Formula, System, Method, Remark, Hirshfeld-partitioned spin magnetization on Cu [μB], Total magnetization [μB]
one Cu atom on free-standing monolayer 1T-PtSe2 with one Se vacancy in the upper face, at the transition state for passing through, r²SCAN+rVV10, "the spin state depends on the k-mesh; the highest hop lies on one face, not in the crossing", 0.12, 1
one Cu atom on defect-free freestanding single-layer 1T-ZrS2, as adsorbed, r²SCAN+rVV10, the spin state depends on the k-mesh, 0.01, 1